crystal	space group	functional	result
Ni8Zn2N3	Cmmm	r2SCAN	G-modulus 74 GPa; Young's modulus (Y) 199 GPa
cubic In3GaO6	Ia-3, no. 206	HSE06	computed direct band gap 2.83 eV; computed fundamental gap including spin–orbit effects 2.75 eV